Calculated properties

When the (010) surface of Nd2Ni2Sn in Immm (no spin) is calculated with DFT-r2SCAN, the surface formation energy is 1.08 J/m^2.

We ran DFT-r2SCAN on the (101) surface of Ca2Rh3Ir3B4 in P2/m and found that its surface formation energy is 2.14 J/m^2.

We ran DFT-r2SCAN on the (20-3) surface of LuAlO3 in P21/m and found that its surface formation energy is 1.23 J/m^2.

When the monoclinic RuIrSbTeS2 (0 0 1) surface in P2_1 is calculated with r2SCAN+rVV10, the surface formation energy is 1.19 J/m^2.

When the B2 CuBe (1 0 0) surface is calculated with DFT-r2SCAN, the surface formation energy is 2.08 J/m^2.

We ran DFT-r2SCAN on the (0001) surface plane of hexagonal MnAs (manganese arsenide) in P6_3/mmc and found that its surface formation energy is 1.11 J/m^2.

We ran DFT-r2SCAN on the tetragonal Co5SiB2 (1 1 1) surface in I4/mcm and found that its surface formation energy is 2.53 J/m^2.

When the hexagonal Be3TaN3 (11-20) surface in P-6m2 is calculated with DFT-r2SCAN, the surface formation energy is 2.59 J/m^2.